When Hg₄PbSiP₄ (#38) (in the unit cell of Au₄PbSiP₄) is calculated with DFT-PBE (remark: doubtful), the density of states within about 0.2 eV of the Fermi level is 0.333 states/eV per atom.
When Ga2PSb (P3m1) is calculated with DFT-PBEsol, the density of states within about 0.2 eV of the Fermi level is 0.056 states/eV per atom.
When PtSb (Fm-3m) is calculated with DFT-PBEsol, the density of states within about 0.2 eV of the Fermi level is 0.468 states/eV per atom, the mean Fermi velocity is 11.51 10⁵ m/s, the shear modulus (Hill average) is 33.91 GPa, the Young's modulus (Hill average) is 94.22 GPa, the energy relative to the P63/mmc structure is 142.3 meV/atom and the Poisson's ratio (Hill average) is 0.389.
We ran DFT-PBE on Fe2PtNi (I4/mmm) (on the lattice of Fe2CoNi) and found that its density of states within about 0.2 eV of the Fermi level is 0.618 states/eV per atom, its mean Fermi velocity is 4.018 10⁵ m/s, its spin polarisation near the Fermi level is -26.78 % and its largest spin moment on one atom is 2.602 μB.
When an ultrathin sheet of Ta₂SiTe₂ is calculated with DFT (LDA), the density of states within about 0.2 eV of the Fermi level is 0.286 states/eV per atom.
We ran DFT-PBEsol on tetragonal dimolybdenum nitride (under biaxial strain of +1.2% in the (001) plane) and found that its density of states within about 0.2 eV of the Fermi level is 0.679 states/eV per atom, its energy relative to the unstrained cell is 5.585 meV/atom and its mean in-plane stress, positive in tension is 6.208 GPa.
When CaCu₂Si₂ (#139) is calculated with DFT (r2SCAN), the density of states within about 0.2 eV of the Fermi level is 0.287 states/eV per atom.
We ran RPBE on NbCo2Al (P4/mmm) and found that its density of states within about 0.2 eV of the Fermi level is 0.736 states/eV per atom and its mean Fermi velocity is 3.830 10⁵ m/s.